{"formula": "interstitial O near the interface of SiO2 on Si0.75Ge0.25(110) strained to Si", "case": "1.8 Å into the Si0.75Ge0.25 from interface 1, bonded to 2 Si at charge 0, bonded to 2 Si at charge -2", "xc": "HSE06", "remark": "one site in one model; one charge is only metastable; this method missed its lab check", "(0/-1) charge transition level above the VBM of Si0.75Ge0.25 [eV]": 2.54, "trap level (0/-1) below EC of Si0.75Ge0.25 [eV]": -1.64, "E(0/-1) − EV, with EV of amorphous SiO2 [eV]": 6.35, "trap depth below the conduction band of amorphous SiO2, 0/-1 transition [eV]": 1.12, "(0/-2) charge transition level above the VBM of Si0.75Ge0.25 [eV]": 1.89, "trap level (0/-2) below EC of Si0.75Ge0.25 [eV]": -1.00}
{"formula": "Ge vacancy near the interface of HfO2/SiO2 on Si0.75Ge0.25(001) pseudomorphically strained to Si", "case": "4.5 Å into the Si0.75Ge0.25 from interface 4, the lower (001) face of Si0.75Ge0.25 against SiO2, at a site bonded to 1 Ge + 3 Si", "xc": "r2SCAN", "remark": "one site in one model; one charge is only metastable; a nearby site is lower; a lower state of another sort isn't counted; not converged with the cell's size; the same calculation in HSE06 missed its lab check", "(+1/0) charge transition level above the VBM of Si0.75Ge0.25 [eV]": -0.05}